We ran HSE06 on Si2GeO6 (C222, no. 21) (remark: doubtful: it includes the strain energy of another functional's geometry) and found that its energy of mixing from SiO2 and GeO2 in the P6222 structure is 1.917 meV/atom.